First-principles data

With DFT (PBEsol), we obtain for cubic CsRbSnBr6 (space group F-43m) an effective mass of electrons of 0.32 m₀.

With DFT (LDA), we obtain for the (11-20) surface plane of rhombohedral Hf4C3N (space group R-3m) (4.9 Å thick) (remark: doubtful: it includes the strain energy of another functional's geometry) a surface energy σ of 4.03 J/m2.